DFT results

With DFT-LDA, we obtain for N substituting for O (1-fold site) in tetragonal perovskite PbVO3 (8.33% N) an electronic density of states near the Fermi level (within about 0.4 eV) of 0.387 states/eV per atom, a spin polarisation in the vicinity of the Fermi level of 69.28 %, a M_tot per cell of 2.793 μB and a maximum atom-resolved spin moment of 0.999 μB.